Computed values

Measurements on bulk AgAlSe2 (chalcopyrite, I-42d) find a band gap of 2.55 eV. HSE12 gives the (10-10) surface plane of AgAlSe2 in #166 (6.4 Å thick) a calculated band gap of 0.99 eV.
HSEsol gives a (110) film of Ti2NbSb (about 10 Å thick (on the ordered crystal's own axes)) a calculated band gap of 0.00 eV.
DFT-HSE06 gives Fe3Ni8 in #12 a calculated band gap of 0.00 eV.
DFT-HSE06 gives the (1 0 0) surface plane of Hf3Si2 in #127 (10.5 Å thick) a calculated band gap of 0.00 eV.